Calculated properties

trigonal InGaNSb (#156) | RPBE+D3 (remark: doubtful) | mean Fermi velocity ⟨vF⟩ 4.332 10⁵ m/s
LaAgZnAs2 (P3m1) | HSE06@PBE | theoretical band gap Eg 0.67 eV
Ta2PdS6 (C2/m), sheet, 1 layer | rev-vdW-DF2 | cleavage energy Ecl 0.37 J/m2
orthorhombic NaScCl₄ (#60) | PBE | theoretical largest energy gap near the Fermi level 3.831 eV | theoretical energy of the lowest unoccupied state relative to the highest occupied state 3.831 eV